- amorphous InGaZnO4 with a low mass density of 5.53 g cm⁻³, Ga atom (bonded to 4 O; 3.71 Å from the defect) at interstitial H (charge +1; as a hydroxyl; nearest metals Zn at 2.6 Å, In at 2.7 Å, In at 2.8 Å, Ga at 3.2 Å and Ga at 3.2 Å): r2SCAN meta-GGA (remark: such values missed their lab check; a learned potential made the glass; includes a lasting rearrangement of the glass) gallium-71 quadrupolar coupling C_Q 14.8 MHz, η (EFG) 0.22